baddeleyite (ZrO$_2$), vanadium dopant on a Zr site, charge -2, spin 3/2, about C1 symmetry, nucleus: O with 3 Zr at 2.10 to 2.23 Å and 1 V at 2.26 Å, 2.26 Å from the atom with the most spin by hybrid DFT (HSE06) => isotropic hyperfine parameter a for ¹⁷O -1.54 MHz, anisotropic part b of the ¹⁷O hyperfine interaction (A∥ = a$_{iso}$ + 2b) 0.58 MHz, electric quadrupole interaction constant eQV_zz/h of O-17 0.42 MHz, nuclear quadrupole coupling asymmetry η 0.39, ∫(ρ↑ − ρ↓) dV over the atom's Voronoi cell 0.031 electrons, PAW-sphere p spin population of the atom 0.004 electrons
corundum (Al$_2$O$_3$), C dopant on an Al site paired with a C dopant on an O site (C$_\text{Al}$–C$_\text{O}$), charge 0, spin 1/2, about C1 symmetry, nucleus: O with 1 C at 1.37 Å and 3 Al at 2.00 to 2.16 Å, 2.36 Å from the atom with the most spin by PBEsol on HSE06 geometries => isotropic hyperfine parameter a for ¹⁷O -12.8 MHz, anisotropic part b of the ¹⁷O hyperfine interaction (A∥ = a$_{iso}$ + 2b) -6.11 MHz, electric quadrupole interaction constant eQV_zz/h of O-17 -8.13 MHz, ∫(ρ↑ − ρ↓) dV over the atom's Voronoi cell 0.029 electrons
baddeleyite-type HfO$_2$, Ta dopant on a Hf site paired with a Zr dopant on a Hf site (Ta$_\text{Hf}$–Zr$_\text{Hf}$), charge 0, spin 1/2, about C1 symmetry, nucleus: O with 1 Ta at 2.15 Å, 1 Zr at 2.18 Å and 2 Hf at 2.21 to 2.27 Å, 2.15 Å from the atom with the most spin by PBEsol on HSE06 geometries => isotropic hyperfine parameter a for ¹⁷O 2.28 MHz, anisotropic part b of the ¹⁷O hyperfine interaction (A∥ = a$_{iso}$ + 2b) -4.40 MHz, electric quadrupole interaction constant eQV_zz/h of O-17 -1.15 MHz, ∫(ρ↑ − ρ↓) dV over the atom's Voronoi cell 0.048 electrons
alpha-quartz GeO$_2$, Y dopant on a Ge site (Y$_\text{Ge}$), charge +2, spin 3/2, about C1 symmetry, nucleus: O with 1 Ge at 1.71 Å and 1 Y at 1.98 Å, 2.96 Å from the atom with the most spin by PBEsol on HSE06 geometries (remark: a lower, rearranged state exists; a state with opposed spins is lower; the ground state is unsure) => isotropic hyperfine parameter a for ¹⁷O -2.62 MHz, anisotropic part b of the ¹⁷O hyperfine interaction (A∥ = a$_{iso}$ + 2b) -6.94 MHz, electric quadrupole interaction constant eQV_zz/h of O-17 -3.98 MHz, ∫(ρ↑ − ρ↓) dV over the atom's Voronoi cell 0.159 electrons
wurtzite ZnO in P63mc, Ag on Zn's site next to F on O's site, charge +1, spin 1/2, about Cs symmetry, nucleus: O with 3 Zn at 1.98 to 1.99 Å and 1 Ag at 2.14 Å, 2.14 Å from the atom with the most spin by r2SCAN on HSE06 geometries (remark: in a test radical the isotropic part was over 25% off the all-electron value) => isotropic hyperfine parameter a for ¹⁷O -58.7 MHz, anisotropic part b of the ¹⁷O hyperfine interaction (A∥ = a$_{iso}$ + 2b) -35.3 MHz
HfSiO4 in I41/amd, vanadium (V, which isn't a vacancy) on Hf's site, charge 0, spin 1/2, about D2d symmetry, nucleus: O with 1 Si at 1.63 Å and 2 Hf at 2.12 to 2.26 Å, 4.33 Å from the atom with the most spin, mean of 8 alike by r2SCAN on HSE06 geometries (remark: in a test radical the isotropic part was over 25% off the all-electron value) => isotropic hyperfine parameter a for ¹⁷O -0.29 MHz, anisotropic part b of the ¹⁷O hyperfine interaction (A∥ = a$_{iso}$ + 2b) -0.20 MHz
cubic Y$_2$O$_3$ in Ia$\bar{3}$, oxygen–yttrium divacancy (V$_\text{O}$–V$_\text{Y}$), charge 0, spin 1/2, on the Y site with 6 O at a mean 2.28 Å, about C1 symmetry, nucleus: O with 3 Y at 2.18 to 2.21 Å, 3.18 Å from the atom with the most spin by PBEsol on HSE06 geometries (remark: this charge is never the stable one) => isotropic hyperfine parameter a for ¹⁷O -4.76 MHz, anisotropic part b of the ¹⁷O hyperfine interaction (A∥ = a$_{iso}$ + 2b) -11.0 MHz, electric quadrupole interaction constant eQV_zz/h of O-17 -1.20 MHz, ∫(ρ↑ − ρ↓) dV over the atom's Voronoi cell 0.075 electrons
β-Ga2O3 in C2/m, Li on Ga's site next to Ti on Ga's site, charge +2, spin 3/2, on the Ga site with 4 O at a mean 1.84 Å and the Ga site with 6 O at a mean 2.00 Å, about Cs symmetry, nucleus: O with 1 Li at 1.93 Å and 2 Ga at 2.03 Å, with the most spin by PBEsol on HSE06 geometries (remark: the ground state is unsure) => isotropic hyperfine parameter a for ¹⁷O -8.69 MHz, anisotropic part b of the ¹⁷O hyperfine interaction (A∥ = a$_{iso}$ + 2b) -34.4 MHz, electric quadrupole interaction constant eQV_zz/h of O-17 -10.2 MHz, ∫(ρ↑ − ρ↓) dV over the atom's Voronoi cell 0.747 electrons
zircon-type ZrSiO$_4$, La dopant on a Zr site paired with a N dopant on an O site (La$_\text{Zr}$–N$_\text{O}$), charge +1, spin 1/2, about C1 symmetry, nucleus: O with 1 Si at 1.60 Å and 2 Zr at 2.12 to 2.50 Å, 2.28 Å from the atom with the most spin by DD-PBE0 on HSE06 geometries (remark: a lower, rearranged state exists) => isotropic hyperfine parameter a for ¹⁷O -27.7 MHz, anisotropic part b of the ¹⁷O hyperfine interaction (A∥ = a$_{iso}$ + 2b) -19.3 MHz, electric quadrupole interaction constant eQV_zz/h of O-17 3.52 MHz, ∫(ρ↑ − ρ↓) dV over the atom's Voronoi cell 0.109 electrons
HfZrO4 in Pc, Si on Hf's site next to a vacancy of O, polar orthorhombic phase, Hf and Zr in alternate (001) planes, charge -1, spin 1/2, on the O site with 2 Hf and 1 Zr at a mean 2.11 Å, about C1 symmetry, nucleus: O with 1 Hf at 2.02 Å and 2 Zr at 2.03 to 2.10 Å, 3.1 Å from the atom with the most spin by DD-PBE0 on HSE06 geometries => isotropic hyperfine parameter a for ¹⁷O -11.5 MHz, anisotropic part b of the ¹⁷O hyperfine interaction (A∥ = a$_{iso}$ + 2b) -1.25 MHz, electric quadrupole interaction constant eQV_zz/h of O-17 -0.93 MHz, ∫(ρ↑ − ρ↓) dV over the atom's Voronoi cell 0.022 electrons
α-quartz SiO$_2$ in P3$_2$21, B dopant on a Si site paired with a Li interstitial (B$_\text{Si}$–Li$_\text{i}$), charge -1, spin 1/2, about C1 symmetry, nucleus: O with 2 Si at 1.60 to 1.70 Å, 1.7 Å from the atom with the most spin by PBEsol on HSE06 geometries (remark: this charge is never the stable one) => isotropic hyperfine parameter a for ¹⁷O -121 MHz, anisotropic part b of the ¹⁷O hyperfine interaction (A∥ = a$_{iso}$ + 2b) -19.1 MHz, electric quadrupole interaction constant eQV_zz/h of O-17 -4.17 MHz, ∫(ρ↑ − ρ↓) dV over the atom's Voronoi cell 0.140 electrons
B1 MgO, Ag dopant on a Mg site (Ag$_\text{Mg}$), charge 0, spin 1/2, about D4h symmetry, nucleus: O with 5 Mg at 1.99 to 2.12 Å and 1 Ag at 2.26 Å, 2.26 Å from the atom with the most spin, mean of 4 alike by PBEsol on HSE06 geometries => isotropic hyperfine parameter a for ¹⁷O -10.2 MHz, anisotropic part b of the ¹⁷O hyperfine interaction (A∥ = a$_{iso}$ + 2b) -8.14 MHz, electric quadrupole interaction constant eQV_zz/h of O-17 -1.15 MHz, ∫(ρ↑ − ρ↓) dV over the atom's Voronoi cell 0.047 electrons